Simulation summary

r2SCAN+rVV10 run on Ga2Ge3Bi5 (P1, #1) finished: volumetric mass density = 8.07 g cm⁻³, E_hull (compound itself excluded from the hull) = 52 meV per atom, cohesive energy per atom = 3.05 eV/atom, total density of states (TDOS) at EF = 0.15 per eV per atom
r2SCAN meta-GGA run on AlSi6 (Pmma, #51) finished: volumetric mass density = 2.33 g cm⁻³, E_hull (compound itself excluded from the hull) = 29 meV per atom, cohesive energy per atom = 4.49 eV/atom, total density of states (TDOS) at EF = 0.07 per eV per atom
r2SCAN meta-GGA run on SrPrMn2O5F (P2_1, #4) finished: volumetric mass density = 6.03 g cm⁻³, E_hull (compound itself excluded from the hull) = 64 meV per atom, total density of states (TDOS) at EF = 0.10 per eV per atom
r2SCAN meta-GGA run on Nb4Ge3 (I222, #23) finished: volumetric mass density = 8.19 g cm⁻³, E_hull (compound itself excluded from the hull) = 137 meV per atom, cohesive energy per atom = 5.71 eV/atom, total density of states (TDOS) at EF = 0.50 per eV per atom
r2SCAN meta-GGA run on ordered Ta0.5Nb0.5SiN3 (P3m1, #156) finished: volumetric mass density = 5.85 g cm⁻³, E_hull (compound itself excluded from the hull) = 196 meV per atom, cohesive energy per atom = 6.27 eV/atom
r2SCAN meta-GGA run on ScZr5O9Se2F (Pmm2, #25) finished: volumetric mass density = 5.70 g cm⁻³, E_hull (compound itself excluded from the hull) = 69 meV per atom, cohesive energy per atom = 6.92 eV/atom
r2SCAN+rVV10 run on ScCr2As2 (P4/nmm, #129) finished: volumetric mass density = 5.72 g cm⁻³, E_hull (compound itself excluded from the hull) = 54 meV per atom, cohesive energy per atom = 4.32 eV/atom, total density of states (TDOS) at EF = 0.33 per eV per atom
r2SCAN+rVV10 run on Pb2TiO5 (Immm) finished: volumetric mass density = 8.79 g cm⁻³, E_hull (compound itself excluded from the hull) = 289 meV per atom, cohesive energy per atom = 4.89 eV/atom, total density of states (TDOS) at EF = 0.42 per eV per atom
r2SCAN meta-GGA run on Mo3N4 (P4/mmm) finished: volumetric mass density = 7.40 g cm⁻³, cohesive energy per atom = 5.47 eV/atom, total density of states (TDOS) at EF = 0.46 per eV per atom
r2SCAN meta-GGA run on Ti8ReFe7 (Pm-3m, #221) finished: volumetric mass density = 7.65 g cm⁻³, E_hull (compound itself excluded from the hull) = 14 meV per atom, cohesive energy per atom = 5.10 eV/atom, total density of states (TDOS) at EF = 0.20 per eV per atom
r2SCAN meta-GGA run on Zr3VB8 (P6/mmm, #191) finished: volumetric mass density = 5.91 g cm⁻³, E_hull (compound itself excluded from the hull) = 33 meV per atom, cohesive energy per atom = 6.90 eV/atom, total density of states (TDOS) at EF = 0.22 per eV per atom
r2SCAN+U run on NaMn4FeW2O12 (P1, #1) finished: volumetric mass density = 6.24 g cm⁻³, E_hull (compound itself excluded from the hull) = 38 meV per atom
r2SCAN+rVV10 run on Si3S7 (P1, #1) finished: volumetric mass density = 2.13 g cm⁻³, E_hull (compound itself excluded from the hull) = 6 meV per atom, cohesive energy per atom = 4.27 eV/atom
r2SCAN+rVV10 run on B-V2O5 finished: volumetric mass density = 4.29 g cm⁻³, E_hull (compound itself excluded from the hull) = 25 meV per atom, cohesive energy per atom = 5.93 eV/atom; vs measured: V2O5 (Pmmn): density = 3.357 g/cm³, cohesive energy = 5.68 eV per atom (atomization enthalpy at 298 K, from measured heats, thermochemical cycle)
r2SCAN meta-GGA run on Sr2Ga3Si4 (Ibam) finished: volumetric mass density = 4.20 g cm⁻³, E_hull (compound itself excluded from the hull) = 101 meV per atom, cohesive energy per atom = 3.72 eV/atom, total density of states (TDOS) at EF = 0.22 per eV per atom
r2SCAN meta-GGA run on Cu2PtMoO6 (P2/c, #13), no spin finished: volumetric mass density = 6.33 g cm⁻³, cohesive energy per atom = 4.74 eV/atom
r2SCAN meta-GGA run on Mn7C (Cmcm, #63) finished: volumetric mass density = 6.64 g cm⁻³, E_hull (compound itself excluded from the hull) = 100 meV per atom, cohesive energy per atom = 3.72 eV/atom, total density of states (TDOS) at EF = 0.46 per eV per atom
r2SCAN meta-GGA run on NbSn2 (Fddd, #70), no spin finished: volumetric mass density = 8.12 g cm⁻³, cohesive energy per atom = 4.43 eV/atom, total density of states (TDOS) at EF = 0.535 per eV per atom; vs measured: NbSn2 (Fddd): density = 8.08 g/cm³
r2SCAN+rVV10 run on FrDy2AlO5 (R32) finished: volumetric mass density = 7.82 g cm⁻³, E_hull (compound itself excluded from the hull) = 55 meV per atom
r2SCAN meta-GGA run on GaMo3N5 (Pna2_1, #33) finished: volumetric mass density = 7.24 g cm⁻³, E_hull (compound itself excluded from the hull) = 72 meV per atom, cohesive energy per atom = 5.36 eV/atom, total density of states (TDOS) at EF = 0.07 per eV per atom
r2SCAN+rVV10 run on VMoS4F (P1, #1) finished: volumetric mass density = 3.92 g cm⁻³, E_hull (compound itself excluded from the hull) = 100 meV per atom, cohesive energy per atom = 4.71 eV/atom, total density of states (TDOS) at EF = 0.14 per eV per atom
r2SCAN+U run on Zn6Fe23O40 (Cm, #8) finished: volumetric mass density = 5.10 g cm⁻³, E_hull (compound itself excluded from the hull) = 33 meV per atom
r2SCAN meta-GGA run on Mn5AgGe4 (Pmm2) finished: volumetric mass density = 7.14 g cm⁻³, E_hull (compound itself excluded from the hull) = 200 meV per atom, cohesive energy per atom = 3.41 eV/atom, total density of states (TDOS) at EF = 0.55 per eV per atom
r2SCAN meta-GGA run on Cu2Ge2O5 (Cmmm, #65) finished: volumetric mass density = 5.49 g cm⁻³, E_hull (compound itself excluded from the hull) = 132 meV per atom, cohesive energy per atom = 4.56 eV/atom